beta-Ga2O3 (C2/m)
functional: PBE+D4
calculated band-gap energy: 2.24 eV
lab value: band gap 4.8 eV

ScAlO₃ (scandium aluminate) (R3c, rhombohedral), pressurized to 7.5 GPa
functional: GW (G0W0@PBE)
calculated band-gap energy: 7.41 eV

SnSi₂ (Imm2, orthorhombic)
functional: PBE0@PBE
calculated band-gap energy: 1.42 eV

Al₅PAs₄ (R3m, rhombohedral)
functional: HSE06
calculated band-gap energy: 2.08 eV

ZrGeSi₄N₈ (Pm, monoclinic), uniaxial ε_[001] = +3%, ε⊥ = 0
functional: HSE06@PBE
calculated band-gap energy: 3.62 eV

KBiO2 (R-3m)
functional: HSE06+D3(BJ)-ATM
calculated band-gap energy: 1.83 eV

TaWMo₂Se₈ (P3m1, trigonal), (0001) biaxial strain, ε∥ = +2%, ε⊥ = 0
functional: optB88-vdW
calculated band-gap energy: 0.00 eV

CsP2BiSe6 (P21)
functional: HSE06@PBE
calculated band-gap energy: 2.75 eV

rock salt gallium nitride (Fm3̄m, cubic)
functional: r²SCAN
calculated band-gap energy: 1.10 eV
lab value: GaN (P63mc): band gap 3.39 eV (300 K)

ZrTi3O8 (P-4m2)
functional: PBE
calculated band-gap energy: 2.12 eV

PbSrSn₂O₆ (P6̄m2, hexagonal), pressurized to 3 GPa
functional: r²SCAN
calculated band-gap energy: 3.16 eV

LiAgF4 (P21/c), +3% uniaxial strain along [100]
functional: r²SCAN
calculated band-gap energy: 2.01 eV

Cs₂LiAlI₆ (P4/mmm, tetragonal)
functional: r²SCAN
calculated band-gap energy: 0.37 eV

CsCl-type cesium auride
functional: LDA
calculated band-gap energy: 0.92 eV
lab value: optical gap 2.6 eV (CsCl type, 298 K)

Hf₂TiS₆ (C2/m, monoclinic), under biaxial strain of +2% in the (001) plane
functional: PBE
calculated band-gap energy: 0.44 eV

Au3Pd3Sn2 (Pm)
functional: PBE
calculated band-gap energy: 0.00 eV